Calculated properties

Formula, Space group, Case, Theory, Computed bandgap energy [eV]
AlB4N5, Imm2, at 12 GPa, TPSS, 3.31
B4NP2As, "Pm, monoclinic", -, HSE06, 0.97